Computed values

beta-Si3N4 [P63/m], Ti on Si's site next to a vacancy of N, on the N site with 3 Si neighbours at a mean 1.73 Å, net spin 0 μB at charge +3 and 1 μB at charge +2, in a metastable form at charge +2
functional: DFT-r2SCAN
remark: it has rearranged away from the named sites; one charge is never the lowest (negative U); such barriers missed their lab check, and real ones can be far lower
classical barrier to hole trapping by the defect in charge state +2, from configuration-coordinate curves: 0.02 eV
Marcus barrier for hole capture in charge state +2: 0.02 eV

interstitial O near the interface of amorphous HfO2 on amorphous In3GaZn2O8, 4.3 Å into the amorphous In3GaZn2O8 from interface 2, bonded to 2 In + 2 Zn at charge +2, bonded to 3 In + 1 Zn at charge -2
functional: TASK
remark: one site in one model; the defect moves or rebonds away from this site; its depth differs with its charge; the same calculation in HSE06 missed its lab check
Hubbard U of the defect level, U_eff, with q = +1 as the middle charge state: 0.32 eV

c-Si, point defect Ba_{Si}, charge +1, 1 unpaired electron, Ba relaxed off the site, no free-carrier scattering
functional: r²SCAN + T-matrix and Boltzmann transport
remark: this method missed its lab check on dopants that give free carriers; leaves out scattering by the defect's spin or reorientation; rough, as it's largely extrapolated to long waves; rough, as an atom is too loosely held to be harmonic
k_L (300 K, defect conc. 1e21 cm⁻³): 8.65 W/(m K)

MgO [Fm-3m, cubic], point defect Au_{Mg}, charge +3, atom: O with 1 Au at 2.02 Å and 5 Mg at 2.17 to 2.29 Å, 2.0 Å from the defect
functional: DFT-r2SCAN
ground-state partial charge on oxygen from Bader analysis: -1.28 e

reaction Ru(CH2CHCH2)2(cod)* → Ru(CH2CHCH2)(cod)* + CH2CHCH2* on Ru(0001) precovered with 7.5 CO per nm², 1.59 nm² cell, cod: 1,5-cyclooctadiene
functional: optB88-vdW//rev-vdW-DF2
remark: the same calculation in rev-vdW-DF2 missed its lab check on clean surfaces' barriers; the barrier may be too high, as the path starts above the reactants' lowest state; the saddle has no imaginary mode on a rigid slab; a lower path may have been missed; any barrier to entering the layer is left out; the saddle is mainly another motion than the bond's breaking
transition-state level on the energy profile, with the gas-phase reactant as zero: -1.00 eV

bare Pd(111) surface, O atom (in OH; bonded to H, and to 3 Pd of the surface) of the adsorbed product of the step H2O → OH* + H* (H2O dissociates at a bond to H), coverage 0.95 per nm²
functional: RPBE ΔSCF on r²SCAN+rVV10 geometries
remark: the product may have lower forms
BE(O 1s) relative to the Fermi edge with single-line experimental calibration: 530.55 eV

otherwise chlorine-covered germanium (001)-(2×1) surface, reaction SiHCl3(g) → SiCl3* + H* (dissociative adsorption) at the two atoms of one dimer (bare Ge and bare Ge), 2.56 nm² cell
functional: HSE06-D3(BJ)//r²SCAN+rVV10
remark: r2SCAN+rVV10 missed its lab check on barriers
activation barrier relative to the adsorbed state: 1.06 eV
energy of the transition state above the separated reactants: 0.25 eV
reverse activation barrier E_a(rev): 1.99 eV
overall energy barrier (largest rise from any state to a later one): 1.06 eV

vitreous Ta3N5, reaction Ta-N + CH3OH → Ta-OCH3 + H-N of one molecule with one Ta-N bond, at one 2.09 Å bond picked as typical, with the attacked Ta bonded to 5 N, and the leaving N to 4 Ta at angles of 97°, 99° and 148° to the bond
functional: r²SCAN+rVV10
remark: this method missed its lab check on reaction energies; a learned potential made the glass; other bonds change too; the search is unsure in glasses with a metal; the molecule splits at another bond first; the attacked bond doesn't fully break
energy of reaction from the separated gas molecule and glass, negative when energetically favored: 2.49 eV